Computed values

We ran MACE-MPA-0+D3(BJ) (machine-learned potential) on a neutral S antisite on the Si site (S_Si) in orthorhombic silicon disulfide (36-atom supercell, S-rich conditions) and found that its E_form is 1.77 eV. We ran DFT-PBEsol on a neutral O vacancy (site 8 of 10) in Ta3NbO10 (Pm) (28-atom cell, from the pure elements) and found that its E_form is 5.94 eV. We ran PBE+rVV10L on a neutral Y vacancy (V_Y) in YPtCu4 (F-43m, no. 216) (relative to the pure elements, supercell of 24 atoms) (remark: doubtful: it includes the strain energy of another functional's geometry) and found that its E_form is 3.45 eV. We ran DFT-PBE on a neutral Sc vacancy (V_Sc) (14-fold site) in Sc2In (P6_3/mmc, no. 194) (36-atom supercell, Sc-rich conditions) and found that its E_form is 1.28 eV. We ran DFT (r2SCAN) on a neutral Ge antisite on the Te site (Ge_Te) (site 3 of 5) in Ge6SeTe5 (Cm, no. 8) (relative to the pure elements, supercell of 36 atoms) and found that its E_form is 1.56 eV. When a neutral O vacancy (V_O) in fluorite ceria (24-atom supercell, Ce-rich conditions) is calculated with SevenNet-l3i5 (machine-learned potential), the E_form is -1.98 eV. We ran AM05 on neutral interstitial Cu (Cu_i) in magnesium antimonide (P-3m1, no. 164) (Mg-rich chemical potentials, 45 atoms per supercell, biaxial ε∥ = -1.5% in (0001)) (remark: doubtful: it includes the strain energy of another functional's geometry) and found that its E_form is 0.72 eV. We ran PET-MAD-S 1.6 (machine-learned potential) on a neutral Se vacancy (site 2 of 4) in a sheet of TaMo3Se8 (36-atom cell, from the pure elements) and found that its E_form is 2.98 eV. When a neutral Sn vacancy (site 3 of 3) in Sn3Si2 (R-3m) (30-atom cell, Sn-rich) is calculated with SevenNet-0 (machine-learned potential), the E_form is 0.66 eV. We ran WC on a neutral Co vacancy (V_Co) (next to 6 Co, 1 Ge and 6 Si) in Co4GeSi3 (R3, no. 146) (relative to the pure elements, supercell of 32 atoms) (remark: doubtful: it includes the strain energy of another functional's geometry) and found that its E_form is 1.35 eV. We ran r2SCAN+rVV10 on a neutral Zr antisite on the Pb site (Zr_Pb) (5-fold site) in Pb3ZrTi2O9 (Cm, no. 8) (relative to the pure elements, supercell of 30 atoms) and found that its E_form is -2.05 eV. We ran SevenNet-l3i5+D3(BJ) (machine-learned potential) on a neutral Si vacancy (V_Si) (next to 1 Mo, 5 Si and 4 W) in W2MoSi6 (C222, no. 21) (relative to the pure elements, supercell of 36 atoms) and found that its E_form is 1.22 eV. We ran DFT-PBE on neutral interstitial F (F_i) in gallium phosphide (R-3m, no. 166) (28-atom supercell, P-rich conditions) (remark: doubtful: it includes the strain energy of another functional's geometry) and found that its E_form is -1.44 eV. When a neutral Ti vacancy (V_Ti) (site 2 of 2) in Ti4InC2Sb (P-6m2, no. 187) (relative to the pure elements, supercell of 32 atoms) is calculated with DFT (r2SCAN) (remark: doubtful: it includes the strain energy of another functional's geometry), the E_form is 4.59 eV. We ran DFT-PBEsol on a neutral S vacancy (V_S) (next to 1 Mo and 2 Ta) in a sheet of TaWMoS6 (relative to the pure elements, supercell of 27 atoms) and found that its E_form is 3.14 eV. When a neutral native Nb interstitial (Nb_i) in NbMoGe4 (Pmc2_1, no. 26) (relative to the pure elements, supercell of 24 atoms) is calculated with rSCAN (remark: doubtful: it includes the strain energy of another functional's geometry), the E_form is 3.86 eV. When a neutral Li interstitial in BP (Imm2) (under -1.2% of biaxial strain in the (110) plane, 32-atom cell, B-rich) is calculated with PBE+D3(BJ) (remark: doubtful: it includes the strain energy of another functional's geometry), the E_form is 1.60 eV. We ran PET-OMat-S (machine-learned potential) on neutral interstitial H (H_i) in TiTaCo6 (P4/mmm, no. 123) (relative to the pure elements, supercell of 32 atoms) and found that its E_form is -0.27 eV. We ran optB88-vdW on a neutral Te vacancy (V_Te) (site 6 of 6) in Bi5SbTe6 (P3m1, no. 156) (relative to the pure elements, supercell of 36 atoms) (remark: doubtful: it includes the strain energy of another functional's geometry) and found that its E_form is 1.82 eV. We ran PBE+D3 on a neutral Al antisite on the In site (Al_In) in Ga2AlInO6 (R3, no. 146) (relative to the pure elements, supercell of 40 atoms) (remark: doubtful: it includes the strain energy of another functional's geometry) and found that its E_form is -3.81 eV. When a neutral Sn antisite on the Zn site (Sn_Zn) (site 2 of 2) in Zn2SnGeO6 (R3, no. 146) (relative to the pure elements, supercell of 40 atoms) is calculated with WC (remark: doubtful: it includes the strain energy of another functional's geometry), the E_form is 2.63 eV. When a neutral In-on-Cd antisite in CdIn2Se4 (P-42m) (28-atom cell, from the pure elements) is calculated with DFT-PBEsol, the E_form is 0.71 eV. When a neutral Mo vacancy (Vac_Mo) (site 1 of 2) in Mo2V2SeTe7 (P3m1, no. 156) (relative to the pure elements, supercell of 36 atoms) is calculated with MACE-MPA-0 (machine-learned potential) (remark: doubtful: it includes the strain energy of another functional's geometry), the E_form is 2.04 eV. When a neutral In vacancy (V_In) in cubic indium nitride (32-atom supercell, N-rich conditions) is calculated with DFT (r2SCAN), the E_form is 6.16 eV.